First-principles data

In1 V3 (P4/mmm, tetragonal) / rev-vdW-DF2 / elastic constant C13 106.2 GPa / elastic constant C33 193.3 GPa / elastic constant C44 72.41 GPa / Poisson's ratio νH in the Hill approximation 0.293 / longitudinal sound velocity vl (polycrystalline) 5.686 km/s / transverse sound velocity vt of the polycrystalline aggregate 3.077 km/s
Ba1 K2 O7 Ta2 (I4/mmm, tetragonal) / DFT (LDA) / elastic constant C13 56.02 GPa / elastic constant C33 165.9 GPa / elastic constant C44 34.09 GPa / Poisson's ratio νH in the Hill approximation 0.280 / longitudinal sound velocity vl (polycrystalline) 5.550 km/s / transverse sound velocity vt of the polycrystalline aggregate 3.070 km/s
Ag1 K5 O2 Te1 (P4/mmm, tetragonal) / HISS / elastic constant C13 16.76 GPa / elastic constant C33 48.59 GPa / elastic constant C44 7.93 GPa / Poisson's ratio νH in the Hill approximation 0.303 / longitudinal sound velocity vl (polycrystalline) 3.720 km/s / transverse sound velocity vt of the polycrystalline aggregate 1.978 km/s
ordered ScSb₂O₄Br₀.₅Cl₀.₅ (I4/mmm, tetragonal) / DFT-PBEsol / elastic constant C13 38.99 GPa / elastic constant C33 95.30 GPa / elastic constant C44 35.82 GPa / Poisson's ratio νH in the Hill approximation 0.257 / longitudinal sound velocity vl (polycrystalline) 5.213 km/s / transverse sound velocity vt of the polycrystalline aggregate 2.982 km/s
Be1 Cd3 Se4 (R3m, rhombohedral) / DFT-HSE06 / elastic constant C13 38.54 GPa / elastic constant C33 108.6 GPa / elastic constant C44 16.32 GPa / Poisson's ratio νH in the Hill approximation 0.357 / longitudinal sound velocity vl (polycrystalline) 3.793 km/s / transverse sound velocity vt of the polycrystalline aggregate 1.790 km/s
gamma-MoC (P-6m2) / DFT (LDA) / elastic constant C13 195.7 GPa / elastic constant C33 934.4 GPa / elastic constant C44 289.1 GPa / Poisson's ratio νH in the Hill approximation 0.223 / longitudinal sound velocity vl (polycrystalline) 9.170 km/s / transverse sound velocity vt of the polycrystalline aggregate 5.473 km/s; vs experiment: MoC (phase not stated): Poisson's ratio = 0.2038 (298 K, sample density 7.60 g/cm3, not fully dense)